Computed values

Q: What does r²SCAN-D4//ωB97X-D3(BJ) give for the gas-phase dissociation PdO(OH) → PdO + OH (remark: not checked against measurements)?
A: The bond strength (BDE, 0 K) is 3.14 eV.

Task: estimate the ωB97M-V//ωB97X-D3(BJ) result for the gas-phase dissociation SiF4(NHMe2) → SiF4 + HNMe2 (remark: not checked against measurements).
Answer: bond strength (BDE, 0 K) 0.55 eV

Task: estimate the CCSD(T)//ωB97X-D3(BJ) result for the gas-phase dissociation GeHMe → GeH + CH3 (remark: not checked against measurements).
Answer: bond strength (BDE, 0 K) 2.68 eV

Q: What does PBE0-D3(BJ)//ωB97X-D3(BJ) give for the gas-phase dissociation [LiCl]2 → LiCl + LiCl (remark: not checked against measurements)?
A: The bond strength (BDE, 0 K) is 2.19 eV.

Q: What does B2GP-PLYP-D3(BJ)//ωB97X-D3(BJ) give for the gas-phase dissociation Rh(Me-amd)(CO)2 → Rh(CO)2 + Me-amd (Me-amd: N,N'-dimethylacetamidinato) (remark: not checked against measurements)?
A: The bond strength (BDE, 0 K) is 4.14 eV.

Q: What does r²SCAN-D4//ωB97X-D3(BJ) give for the reaction MoClBr₃(g) → MoBr₃(g) + Cl(g) (remark: not checked against measurements)?
A: The bond strength (BDE, 0 K) is 3.70 eV.

Task: estimate the ωB97M-V//ωB97X-D3(BJ) result for the gas-phase dissociation Si(NHSiMe3) → Si + NHSiMe3 (remark: not checked against measurements).
Answer: bond strength (BDE, 0 K) 4.63 eV

Task: estimate the PBE0-D3(BJ)//ωB97X-D3(BJ) result for the gas-phase dissociation ZnHMe → ZnH + CH3 (remark: not checked against measurements).
Answer: bond strength (BDE, 0 K) 3.02 eV

Task: estimate the B2GP-PLYP-D3(BJ)//ωB97X-D3(BJ) result for the reaction RuI₂(CO)₂(g) → RuI(CO)₂(g) + I(g) (remark: not checked against measurements).
Answer: bond strength (BDE, 0 K) 2.27 eV

Task: estimate the ωB97M-V//ωB97X-D3(BJ) result for the reaction Mo(PF₃)₃(g) → Mo(PF₃)₂(g) + PF₃(g) (remark: not checked against measurements; a ground state's spin is unsure).
Answer: bond strength (BDE, 0 K) 2.50 eV

Q: What does ωB97M-V//ωB97X-D3(BJ) give for the gas-phase dissociation GaPhCl2 → GaCl2 + Ph (remark: not checked against measurements)?
A: The bond strength (BDE, 0 K) is 3.68 eV.

Q: What does r²SCAN-D4//ωB97X-D3(BJ) give for the gas-phase dissociation SiH3(StBu) → SiH2(StBu) + H (remark: not checked against measurements)?
A: The bond strength (BDE, 0 K) is 3.57 eV.

Q: What does PBE0-D3(BJ)//ωB97X-D3(BJ) give for the reaction Hf(O)H₂(g) → Hf(O)H(g) + H(g) (remark: not checked against measurements)?
A: The bond strength (BDE, 0 K) is 2.86 eV.

Task: estimate the PBE0-D3(BJ)//ωB97X-D3(BJ) result for the gas-phase dissociation GeCl3(SMe) → GeCl2(SMe) + Cl (remark: not checked against measurements).
Answer: bond strength (BDE, 0 K) 3.72 eV

Q: What does r²SCAN-D4//ωB97X-D3(BJ) give for the reaction BH₂(OH₂)(g) → BH₂(g) + H₂O(g) (remark: not checked against measurements; the neutral has a lower form)?
A: The bond strength (BDE, 0 K) is 0.66 eV.

Task: estimate the PBE0-D3(BJ)//ωB97X-D3(BJ) result for the gas-phase dissociation BH2(NHtBu) → BH(NHtBu) + H (remark: not checked against measurements).
Answer: bond strength (BDE, 0 K) 4.29 eV